Relaxed structures from a DFT study of these cases:
- (cyclopentadienyl)tris(dimethylamido)hafnium adsorbed on bare cubic TaN(100), distorted
- the reaction HfCp(NMe2)3 → Hf(C5H5)(NMe2)2* + NMe2* (HfCp(NMe2)3 = (cyclopentadienyl)tris(dimethylamido)hafnium) on bare cubic TaN(100), distorted
- the reaction HfCp(NMe2)3 → C11H22HfN3* + H* (by C-H scission, on the surface's metal atoms; HfCp(NMe2)3 = (cyclopentadienyl)tris(dimethylamido)hafnium) on bare cubic TaN(100), distorted

They can include metastable forms and reference structures, such as a clean host or a free molecule. Learned potentials proposed many of the starting structures, and made any amorphous part.

A slab (C11H23HfN51Ta48), relaxed in r2SCAN+rVV10 with the first 32 atoms held:
134
Lattice="12.4087 0 0 0 12.4087 0 0 0 27.5" pbc="T T F"
N 0 0 6
N 3.102 0 6
N 6.204 0 6
N 9.306 0 6
Ta 1.551 1.551 6
Ta 4.653 1.551 6
Ta 7.755 1.551 6
Ta 10.858 1.551 6
N 0 3.102 6
N 3.102 3.102 6
N 6.204 3.102 6
N 9.306 3.102 6
Ta 1.551 4.653 6
Ta 4.653 4.653 6
Ta 7.755 4.653 6
Ta 10.858 4.653 6
N 0 6.204 6
N 3.102 6.204 6
N 6.204 6.204 6
N 9.306 6.204 6
Ta 1.551 7.755 6
Ta 4.653 7.755 6
Ta 7.755 7.755 6
Ta 10.858 7.755 6
N 0 9.306 6
N 3.102 9.306 6
N 6.204 9.306 6
N 9.306 9.306 6
Ta 1.551 10.858 6
Ta 4.653 10.858 6
Ta 7.755 10.858 6
Ta 10.858 10.858 6
Ta 9.129 0.003 8.128
N 4.604 1.39 8.091
N 10.812 1.387 8.1
N 1.568 1.731 8.118
N 7.79 1.752 8.107
Ta 9.494 3.133 8.12
N 1.571 4.449 8.101
N 7.769 4.55 8.126
N 10.86 4.86 8.092
Ta 2.952 6.182 8.136
Ta 9.142 6.267 8.15
N 4.615 7.612 8.077
N 10.901 7.558 8.096
N 1.592 7.94 8.122
Ta 3.283 9.358 8.116
N 1.545 10.677 8.122
N 7.786 10.67 8.125
N 10.801 10.986 8.106
N 4.617 11.063 8.107
Ta 6.29 0.01 8.205
Ta 3.306 3.122 8.155
Ta 6.066 3.144 8.178
Ta 12.282 3.099 8.217
N 4.63 4.811 8.22
Ta 0.161 6.2 8.24
N 7.7 7.899 8.194
Ta 9.435 9.234 8.152
Ta 6.062 9.308 8.172
Ta 12.293 9.299 8.229
Ta 0.083 12.402 8.198
Ta 2.912 12.402 8.171
Ta 6.257 6.212 8.394
Ta 7.66 1.411 10.204
Ta 1.458 1.462 10.229
Ta 4.765 1.468 10.199
Ta 11.002 1.49 10.203
Ta 10.972 4.589 10.182
Ta 1.5 4.736 10.195
Ta 1.408 7.749 10.218
Ta 10.908 7.823 10.188
Ta 1.45 10.926 10.236
Ta 10.978 10.895 10.218
Ta 4.745 11.006 10.214
Ta 7.621 10.959 10.225
N 9.386 3.019 10.272
N 3.141 3.115 10.279
N 9.368 6.235 10.333
Ta 4.643 7.767 10.281
N 9.299 9.308 10.324
N 3.08 9.357 10.303
N 6.229 3.053 10.432
Ta 7.777 4.663 10.392
N 3.057 6.241 10.355
N 6.203 9.36 10.439
N 9.315 12.393 10.398
N 3.075 0.006 10.481
Ta 7.577 7.57 10.544
N 0.076 3.089 10.597
Ta 4.918 4.839 10.552
N 12.351 6.213 10.665
N 0.022 9.328 10.673
N 6.202 0.014 10.937
N -0.001 12.403 10.885
N 5.602 6.836 11.654
H 10.331 3.877 12.432
H 8.631 2.246 12.531
N 8.265 4.334 12.578
H 2.491 4.911 12.59
H 9.95 5.618 12.646
H 9.96 7.386 12.576
N 4.591 4.577 12.719
N 7.875 7.795 12.728
H 5.169 2.529 12.765
H 7.481 9.886 12.797
H 6.96 2.699 12.948
H 3.43 2.811 12.873
C 9.659 4.613 12.925
H 3.461 6.362 12.941
H 6.059 8.853 13.036
H 9.56 9.057 12.968
C 8.003 2.978 13.072
C 3.381 5.293 13.135
Hf 6.64 5.779 13.074
C 9.266 8.016 13.142
C 4.41 3.196 13.182
C 7.122 8.946 13.254
H 9.848 4.481 13.995
H 8.264 2.887 14.132
H 3.154 5.13 14.192
H 9.429 7.79 14.202
H 4.468 3.126 14.275
H 7.261 9.055 14.334
H 5.262 7.616 15.329
H 4.446 5.064 15.448
C 5.466 5.399 15.414
C 5.895 6.742 15.354
C 7.31 6.728 15.436
H 6.58 3.489 15.539
C 6.596 4.566 15.475
C 7.74 5.394 15.501
H 7.948 7.593 15.491
H 8.764 5.068 15.598

A slab (C11H23HfN51Ta48), relaxed in r2SCAN+rVV10 with the first 32 atoms held:
134
Lattice="12.4087 0 0 0 12.4087 0 0 0 27.5" pbc="T T F"
N 0 0 6
N 3.102 0 6
N 6.204 0 6
N 9.306 0 6
Ta 1.551 1.551 6
Ta 4.653 1.551 6
Ta 7.755 1.551 6
Ta 10.858 1.551 6
N 0 3.102 6
N 3.102 3.102 6
N 6.204 3.102 6
N 9.306 3.102 6
Ta 1.551 4.653 6
Ta 4.653 4.653 6
Ta 7.755 4.653 6
Ta 10.858 4.653 6
N 0 6.204 6
N 3.102 6.204 6
N 6.204 6.204 6
N 9.306 6.204 6
Ta 1.551 7.755 6
Ta 4.653 7.755 6
Ta 7.755 7.755 6
Ta 10.858 7.755 6
N 0 9.306 6
N 3.102 9.306 6
N 6.204 9.306 6
N 9.306 9.306 6
Ta 1.551 10.858 6
Ta 4.653 10.858 6
Ta 7.755 10.858 6
Ta 10.858 10.858 6
Ta 9.174 0.012 8.11
N 4.613 1.355 8.097
N 10.855 1.386 8.148
N 1.584 1.727 8.095
N 7.769 1.734 8.131
Ta 3.309 3.076 8.149
Ta 9.443 3.118 8.116
N 1.604 4.458 8.108
N 4.598 4.821 8.103
N 10.863 4.828 8.133
Ta 9.158 6.207 8.141
N 4.619 7.569 8.112
N 10.876 7.571 8.131
N 1.604 7.942 8.092
N 7.741 7.895 8.148
Ta 9.447 9.272 8.106
N 1.605 10.673 8.095
N 7.78 10.684 8.128
N 4.611 11.042 8.093
N 10.837 11.014 8.141
Ta 2.895 0 8.164
Ta 6.299 0.006 8.212
Ta 6.058 3.114 8.184
Ta 12.323 3.1 8.227
N 7.757 4.511 8.152
Ta 0.162 6.196 8.191
Ta 2.898 6.203 8.156
Ta 3.331 9.301 8.163
Ta 6.057 9.28 8.219
Ta 12.33 9.306 8.217
Ta 0.146 12.4 8.202
Ta 6.283 6.209 8.301
Ta 7.62 1.428 10.227
Ta 4.76 1.452 10.208
Ta 1.435 1.61 10.217
Ta 10.985 1.661 10.242
Ta 10.996 4.534 10.226
Ta 1.431 4.554 10.223
Ta 4.774 4.754 10.226
Ta 1.427 7.838 10.212
Ta 11.006 7.859 10.217
Ta 10.994 10.741 10.231
Ta 1.43 10.786 10.216
Ta 4.765 10.97 10.208
Ta 7.62 10.999 10.217
N 9.297 0 10.347
N 3.147 3.11 10.343
N 9.312 3.097 10.328
N 3.073 6.192 10.316
N 9.348 6.185 10.338
N 3.128 9.305 10.325
N 9.319 9.304 10.288
Ta 7.643 4.765 10.409
Ta 4.783 7.665 10.391
Ta 7.676 7.67 10.378
N 3.055 12.406 10.398
N 6.216 3.088 10.454
N 6.234 9.352 10.506
N 12.393 6.193 10.553
N 12.368 12.403 10.558
N 0.028 3.089 10.924
N 0.034 9.312 10.933
N 6.183 0.007 10.952
N 6.097 6.103 11.248
H 10.158 8.416 12.548
H 8.486 10.052 12.539
H 2.479 7.22 12.624
N 7.69 4.595 12.74
H 9.802 4.862 12.707
H 9.778 6.681 12.693
N 4.556 7.71 12.701
N 8.094 7.977 12.657
H 7.107 2.541 12.787
H 4.981 9.79 12.77
H 3.547 5.838 12.852
H 3.275 9.382 12.917
H 9.275 3.218 13.011
H 5.777 3.677 12.966
C 9.489 7.674 13.016
H 6.825 9.651 13.026
C 3.41 6.89 13.119
C 7.865 9.355 13.125
C 6.826 3.508 13.231
C 9.042 4.268 13.221
Hf 6.558 6.589 13.22
C 4.285 9.066 13.202
H 9.65 7.769 14.093
H 3.222 6.956 14.194
H 8.172 9.458 14.17
H 6.896 3.39 14.317
H 9.167 4.434 14.297
H 4.364 9.136 14.293
H 5.023 4.882 15.363
C 5.725 5.701 15.419
C 7.135 5.597 15.535
C 5.406 7.076 15.503
H 4.416 7.495 15.513
H 7.699 4.682 15.577
C 6.597 7.809 15.628
C 7.668 6.89 15.656
H 6.666 8.882 15.712
H 8.713 7.127 15.778

A slab (C11H23HfN51Ta48), relaxed in r2SCAN+rVV10 with the first 32 atoms held:
134
Lattice="12.4087 0 0 0 12.4087 0 0 0 27.5" pbc="T T F"
N 0 0 6
N 3.102 0 6
N 6.204 0 6
N 9.306 0 6
Ta 1.551 1.551 6
Ta 4.653 1.551 6
Ta 7.755 1.551 6
Ta 10.858 1.551 6
N 0 3.102 6
N 3.102 3.102 6
N 6.204 3.102 6
N 9.306 3.102 6
Ta 1.551 4.653 6
Ta 4.653 4.653 6
Ta 7.755 4.653 6
Ta 10.858 4.653 6
N 0 6.204 6
N 3.102 6.204 6
N 6.204 6.204 6
N 9.306 6.204 6
Ta 1.551 7.755 6
Ta 4.653 7.755 6
Ta 7.755 7.755 6
Ta 10.858 7.755 6
N 0 9.306 6
N 3.102 9.306 6
N 6.204 9.306 6
N 9.306 9.306 6
Ta 1.551 10.858 6
Ta 4.653 10.858 6
Ta 7.755 10.858 6
Ta 10.858 10.858 6
Ta 9.17 0.009 8.109
N 4.609 1.367 8.097
N 10.858 1.372 8.143
N 1.598 1.726 8.097
N 7.76 1.726 8.146
Ta 9.448 3.089 8.117
N 1.597 4.453 8.093
N 7.771 4.506 8.142
N 4.609 4.839 8.091
N 10.839 4.817 8.14
Ta 9.153 6.224 8.119
N 4.592 7.571 8.098
N 10.87 7.575 8.128
N 1.593 7.937 8.103
Ta 9.433 9.273 8.116
N 1.59 10.66 8.095
N 7.769 10.688 8.133
N 4.611 11.044 8.098
N 10.839 11.011 8.143
Ta 6.294 0.004 8.224
Ta 3.328 3.105 8.159
Ta 6.053 3.126 8.206
Ta 12.32 3.098 8.226
Ta 0.151 6.193 8.198
Ta 2.889 6.194 8.168
N 7.742 7.906 8.154
Ta 3.317 9.315 8.163
Ta 6.053 9.288 8.205
Ta 12.319 9.302 8.232
Ta 0.149 12.399 8.195
Ta 2.89 12.396 8.164
Ta 6.274 6.198 8.262
Ta 7.633 1.427 10.243
Ta 4.778 1.46 10.214
Ta 1.417 1.619 10.217
Ta 10.976 1.661 10.238
Ta 10.981 4.532 10.24
Ta 1.42 4.576 10.217
Ta 4.789 7.64 10.231
Ta 1.417 7.827 10.223
Ta 10.968 7.861 10.223
Ta 1.434 10.795 10.214
Ta 10.983 10.751 10.234
Ta 4.776 10.974 10.218
Ta 7.628 10.987 10.232
N 3.109 3.092 10.304
N 9.316 3.099 10.343
Ta 7.627 4.767 10.276
N 3.057 6.202 10.347
N 9.323 6.192 10.312
N 3.131 9.301 10.325
N 9.304 9.321 10.321
N 3.061 0.007 10.381
Ta 4.757 4.713 10.381
Ta 7.644 7.632 10.404
N 9.304 12.407 10.353
N 6.266 3.078 10.51
N 6.232 9.327 10.485
N 12.369 6.203 10.557
N 12.37 12.404 10.561
N 0.019 3.094 10.92
N 0.03 9.31 10.89
N 6.195 0.002 10.961
N 6.208 6.158 11.203
H 5.071 8.458 12.326
H 10.016 8.19 12.451
H 3.742 2.5 12.615
N 4.575 4.452 12.641
H 5.521 2.551 12.699
H 2.451 4.334 12.745
H 9.711 6.45 12.726
N 7.967 7.674 12.695
H 3.396 8.015 12.84
H 3.107 5.976 12.881
H 8.368 9.749 12.945
C 4.607 3.038 13.036
C 9.386 7.452 12.993
H 6.662 9.324 13.071
C 3.286 4.94 13.151
C 4.413 8.262 13.188
Hf 6.38 5.966 13.309
C 7.664 8.981 13.307
H 9.189 4.541 13.724
H 4.342 9.25 13.673
H 7.07 2.956 13.897
H 9.616 7.641 14.046
H 4.537 2.913 14.123
N 4.975 7.26 14.063
H 3.227 4.84 14.244
C 8.324 4.723 14.344
C 7.194 3.882 14.432
H 7.767 8.934 14.4
H 3.136 7.258 15.089
C 8.12 5.809 15.228
C 4.215 7.282 15.3
C 6.294 4.452 15.369
H 8.801 6.621 15.417
H 5.336 4.049 15.661
C 6.882 5.631 15.868
H 4.441 6.427 15.931
H 4.409 8.202 15.871
H 6.458 6.304 16.595

A slab (C11H23HfN51Ta48), relaxed in r2SCAN+rVV10 with the first 32 atoms held:
134
Lattice="12.4087 0 0 0 12.4087 0 0 0 27.5" pbc="T T F"
N 0 0 6
N 3.102 0 6
N 6.204 0 6
N 9.306 0 6
Ta 1.551 1.551 6
Ta 4.653 1.551 6
Ta 7.755 1.551 6
Ta 10.858 1.551 6
N 0 3.102 6
N 3.102 3.102 6
N 6.204 3.102 6
N 9.306 3.102 6
Ta 1.551 4.653 6
Ta 4.653 4.653 6
Ta 7.755 4.653 6
Ta 10.858 4.653 6
N 0 6.204 6
N 3.102 6.204 6
N 6.204 6.204 6
N 9.306 6.204 6
Ta 1.551 7.755 6
Ta 4.653 7.755 6
Ta 7.755 7.755 6
Ta 10.858 7.755 6
N 0 9.306 6
N 3.102 9.306 6
N 6.204 9.306 6
N 9.306 9.306 6
Ta 1.551 10.858 6
Ta 4.653 10.858 6
Ta 7.755 10.858 6
Ta 10.858 10.858 6
Ta 9.172 0.009 8.109
N 4.613 1.366 8.093
N 10.859 1.372 8.146
N 1.598 1.726 8.098
N 7.758 1.724 8.141
Ta 9.445 3.088 8.117
N 1.598 4.454 8.093
N 7.773 4.51 8.142
N 4.608 4.841 8.096
N 10.84 4.815 8.138
Ta 9.155 6.227 8.12
N 4.598 7.572 8.093
N 10.873 7.574 8.129
N 1.594 7.936 8.101
N 7.738 7.905 8.147
Ta 9.433 9.271 8.115
N 1.592 10.662 8.096
N 7.771 10.687 8.135
N 4.612 11.045 8.101
N 10.84 11.01 8.142
Ta 6.294 0.002 8.226
Ta 3.329 3.106 8.159
Ta 6.053 3.129 8.205
Ta 12.32 3.097 8.225
Ta 0.153 6.192 8.196
Ta 2.891 6.195 8.169
Ta 3.318 9.315 8.164
Ta 6.054 9.291 8.206
Ta 12.321 9.3 8.231
Ta 0.151 12.399 8.194
Ta 2.891 12.397 8.166
Ta 6.275 6.196 8.267
Ta 7.638 1.425 10.24
Ta 4.777 1.469 10.216
Ta 1.419 1.621 10.217
Ta 10.979 1.66 10.24
Ta 10.98 4.529 10.239
Ta 1.417 4.571 10.214
Ta 4.797 7.651 10.231
Ta 1.414 7.834 10.222
Ta 10.971 7.864 10.224
Ta 10.984 10.75 10.233
Ta 1.432 10.791 10.215
Ta 4.778 10.976 10.224
Ta 7.627 10.983 10.234
N 3.112 3.097 10.308
N 9.318 3.096 10.341
Ta 7.63 4.771 10.291
N 3.057 6.195 10.345
N 9.329 6.189 10.309
N 3.127 9.3 10.323
N 9.307 9.321 10.319
N 3.061 0.005 10.379
Ta 4.77 4.725 10.386
Ta 7.658 7.636 10.402
N 9.304 12.405 10.354
N 6.27 3.079 10.496
N 6.229 9.324 10.494
N 12.371 6.202 10.551
N 12.372 12.404 10.558
N 0.019 3.094 10.925
N 0.029 9.311 10.903
N 6.196 0.006 10.956
N 6.21 6.183 11.201
H 3.97 7.377 12.279
H 4.059 2.405 12.434
H 9.816 6.549 12.612
H 10.043 8.321 12.563
N 4.64 4.441 12.669
N 8.018 7.674 12.659
H 5.782 2.651 12.843
H 4.537 9.033 12.752
H 2.541 4.146 12.877
H 3.043 5.838 12.931
H 8.319 9.772 12.857
C 4.776 3.021 13.017
C 9.435 7.496 12.987
H 6.635 9.248 13.025
C 4.217 8.044 13.122
C 3.332 4.834 13.225
C 7.661 8.975 13.248
Hf 6.423 5.946 13.303
H 3.237 8.197 13.603
H 7.678 3.069 13.806
H 9.385 5.09 13.982
N 5.178 7.43 14.007
H 4.503 2.831 14.06
H 9.616 7.547 14.068
H 3.339 4.782 14.322
H 7.793 8.965 14.339
C 7.535 3.954 14.408
C 8.439 5.033 14.494
H 5.243 9.275 15.023
C 5.177 8.199 15.241
C 6.441 4.24 15.258
H 5.587 3.611 15.439
C 7.9 5.987 15.394
H 8.354 6.925 15.676
H 4.249 8.043 15.809
C 6.676 5.482 15.875
H 6.022 7.95 15.876
H 6.013 5.958 16.578

A slab (C11H23HfN51Ta48), relaxed in r2SCAN+rVV10 with the first 32 atoms held:
134
Lattice="12.4087 0 0 0 12.4087 0 0 0 27.5" pbc="T T F"
N 0 0 6
N 3.102 0 6
N 6.204 0 6
N 9.306 0 6
Ta 1.551 1.551 6
Ta 4.653 1.551 6
Ta 7.755 1.551 6
Ta 10.858 1.551 6
N 0 3.102 6
N 3.102 3.102 6
N 6.204 3.102 6
N 9.306 3.102 6
Ta 1.551 4.653 6
Ta 4.653 4.653 6
Ta 7.755 4.653 6
Ta 10.858 4.653 6
N 0 6.204 6
N 3.102 6.204 6
N 6.204 6.204 6
N 9.306 6.204 6
Ta 1.551 7.755 6
Ta 4.653 7.755 6
Ta 7.755 7.755 6
Ta 10.858 7.755 6
N 0 9.306 6
N 3.102 9.306 6
N 6.204 9.306 6
N 9.306 9.306 6
Ta 1.551 10.858 6
Ta 4.653 10.858 6
Ta 7.755 10.858 6
Ta 10.858 10.858 6
N 10.843 1.353 8.137
N 7.91 1.577 8.055
N 1.601 1.757 8.092
Ta 9.473 3.122 8.118
N 1.574 4.485 8.099
N 4.665 4.769 8.119
N 10.842 4.861 8.126
Ta 2.912 6.195 8.127
N 4.611 7.537 8.11
N 10.77 7.672 8.132
N 1.607 7.9 8.112
N 7.823 7.925 8.093
N 1.578 10.674 8.107
N 7.601 10.825 8.103
N 4.638 11.04 8.104
N 11.023 10.974 8.139
Ta 9.293 12.21 8.122
Ta 0.184 0.007 8.196
Ta 2.897 0 8.178
Ta 6.206 0.159 8.187
N 4.555 1.406 8.226
Ta 3.317 3.066 8.177
Ta 12.314 3.103 8.207
N 7.768 4.482 8.193
Ta 0.113 6.221 8.186
Ta 6.346 6.185 8.181
Ta 9.104 6.178 8.165
Ta 3.267 9.29 8.161
Ta 6.111 9.276 8.201
Ta 9.364 9.45 8.164
Ta 6.178 3.041 8.311
Ta 12.353 9.282 8.266
Ta 7.772 1.491 10.248
Ta 1.448 1.614 10.204
Ta 11.034 1.626 10.235
Ta 10.955 4.507 10.224
Ta 1.394 4.589 10.21
N 3.01 6.256 10.246
Ta 7.643 7.815 10.195
Ta 1.407 7.854 10.231
Ta 4.737 7.871 10.209
Ta 10.954 7.862 10.243
Ta 4.763 10.739 10.214
Ta 7.667 10.673 10.217
Ta 1.437 10.769 10.238
N 3.094 0.003 10.303
N 9.359 3.042 10.339
N 9.252 6.178 10.267
Ta 10.941 10.734 10.251
N 9.326 12.336 10.295
N 3.047 3.086 10.36
Ta 4.644 4.651 10.377
N 6.182 6.24 10.43
N 6.221 12.327 10.404
Ta 4.827 1.733 10.524
Ta 7.503 4.444 10.517
N 12.347 6.214 10.516
N 3.098 9.3 10.456
N 9.309 9.259 10.516
N 12.384 12.373 10.55
N 0.018 3.085 10.947
N 6.187 9.281 10.939
N 12.402 9.306 10.943
N 6.8 2.462 11.591
H 2.109 5.407 12.413
H 3.803 7.073 12.504
H 2.471 1.921 12.609
H 9.923 4.351 12.595
N 4.182 4.988 12.563
N 4.552 1.474 12.702
H 2.513 3.687 12.724
N 7.824 4.694 12.692
H 7.271 6.748 12.735
H 4.938 11.788 12.748
H 2.851 0.23 12.925
H 8.943 2.9 12.903
C 2.795 4.71 12.94
H 9.004 6.445 12.863
H 5.485 6.632 12.903
H 6.366 0.406 12.98
Hf 5.783 3.505 13.043
C 4.446 6.349 13.041
C 3.165 1.259 13.135
C 9.024 3.965 13.118
C 5.306 0.315 13.208
C 8.016 6.072 13.161
H 2.618 4.898 14.004
H 4.195 6.451 14.102
H 3.029 1.444 14.207
H 9.232 4.105 14.182
H 5.178 0.192 14.288
H 7.942 6.143 14.253
H 7.242 1.718 15.281
C 6.57 2.563 15.314
C 5.157 2.513 15.401
C 6.938 3.924 15.391
H 7.941 4.307 15.429
H 4.559 1.621 15.451
C 4.666 3.824 15.478
C 5.773 4.704 15.462
H 5.743 5.78 15.541
H 3.628 4.1 15.58

A slab (C11H23HfN51Ta48), relaxed in r2SCAN+rVV10 with the first 32 atoms held:
134
Lattice="12.4087 0 0 0 12.4087 0 0 0 27.5" pbc="T T F"
N 0 0 6
N 3.102 0 6
N 6.204 0 6
N 9.306 0 6
Ta 1.551 1.551 6
Ta 4.653 1.551 6
Ta 7.755 1.551 6
Ta 10.858 1.551 6
N 0 3.102 6
N 3.102 3.102 6
N 6.204 3.102 6
N 9.306 3.102 6
Ta 1.551 4.653 6
Ta 4.653 4.653 6
Ta 7.755 4.653 6
Ta 10.858 4.653 6
N 0 6.204 6
N 3.102 6.204 6
N 6.204 6.204 6
N 9.306 6.204 6
Ta 1.551 7.755 6
Ta 4.653 7.755 6
Ta 7.755 7.755 6
Ta 10.858 7.755 6
N 0 9.306 6
N 3.102 9.306 6
N 6.204 9.306 6
N 9.306 9.306 6
Ta 1.551 10.858 6
Ta 4.653 10.858 6
Ta 7.755 10.858 6
Ta 10.858 10.858 6
Ta 9.132 0.002 8.144
N 4.612 1.376 8.098
N 10.809 1.394 8.101
N 1.596 1.693 8.133
N 7.811 1.761 8.104
Ta 9.509 3.136 8.114
N 1.578 4.444 8.109
N 7.764 4.533 8.109
N 10.891 4.851 8.095
Ta 2.959 6.175 8.123
N 10.895 7.526 8.082
N 4.592 7.641 8.052
N 1.585 7.929 8.112
Ta 3.226 9.399 8.113
N 1.477 10.69 8.109
N 7.784 10.663 8.126
N 4.694 11.032 8.121
N 10.819 11.001 8.096
Ta 0.083 0.006 8.223
Ta 6.311 0.018 8.217
Ta 3.31 3.105 8.158
Ta 6.067 3.124 8.152
Ta 12.295 3.084 8.206
N 4.639 4.787 8.214
Ta 9.134 6.241 8.197
N 7.739 7.901 8.169
Ta 9.47 9.25 8.153
Ta 6.088 9.279 8.237
Ta 12.264 9.272 8.207
Ta 2.966 12.354 8.17
Ta 0.2 6.211 8.282
Ta 6.276 6.21 8.346
Ta 7.695 1.449 10.199
Ta 1.478 1.472 10.238
Ta 4.759 1.516 10.202
Ta 11.018 1.474 10.217
Ta 11.005 4.596 10.175
Ta 1.544 4.727 10.196
Ta 10.891 7.788 10.176
Ta 4.624 7.863 10.238
Ta 10.987 10.947 10.215
Ta 1.486 10.985 10.222
Ta 4.758 11.01 10.233
Ta 7.659 10.973 10.229
N 9.411 3.009 10.291
N 3.128 3.083 10.292
N 3.124 6.192 10.336
N 9.3 9.297 10.326
N 3.073 9.382 10.315
N 6.235 3.105 10.381
Ta 7.863 4.636 10.378
N 9.402 6.213 10.379
N 9.325 12.407 10.434
N 3.11 0.033 10.509
Ta 5.037 5.018 10.504
Ta 7.575 7.621 10.495
Ta 1.456 7.728 10.46
N 0.017 9.352 10.512
N 6.235 9.396 10.505
N 0.081 3.086 10.596
N 12.34 6.177 10.619
N 6.217 0.038 10.88
N 0.015 12.402 10.917
N 5.564 6.827 11.596
H 8.362 2.138 12.542
N 1.582 7.699 12.487
N 8.212 4.255 12.575
H 10.045 5.314 12.711
H 9.956 7.144 12.665
N 7.939 7.802 12.716
H 2.079 9.728 12.705
H 6.702 2.783 12.758
H 10.2 3.546 12.773
H 1.564 5.62 12.822
Hf 6.775 5.913 12.936
H 7.707 9.901 12.914
C 7.749 2.938 13.013
H 9.744 8.874 12.98
H 6.201 8.976 13.037
C 9.579 4.401 13.083
C 9.329 7.876 13.177
C 1.246 6.559 13.302
C 1.607 8.915 13.268
C 7.257 8.969 13.298
H 0.161 6.465 13.482
H 0.597 9.254 13.554
H 3.766 5.562 13.882
H 7.877 2.804 14.094
H 9.606 4.43 14.182
H 2.187 8.781 14.192
H 1.742 6.609 14.28
H 9.406 7.689 14.258
C 4.715 5.623 14.39
H 7.366 8.982 14.389
H 5.349 3.496 14.499
C 5.563 4.534 14.698
H 4.955 7.806 14.704
C 5.346 6.807 14.824
C 6.723 5.047 15.327
C 6.595 6.455 15.395
H 7.556 4.47 15.699
H 7.309 7.134 15.838
